First-principles data

[r2SCAN+rVV10] cubic actinium(100) on tetragonal Ga2AsP(001) [zincblende (100)], fit 3 (remark: this method failed a lab check: work of separation): work of separation = 2.16 J/m2
[r2SCAN+rVV10] orthorhombic Ir3Si4(100) on monoclinic tantalum pentoxide (100): minimum distance across the interface d_min = 1.69 angstrom, dipole potential step across the interface = 0.000289 eV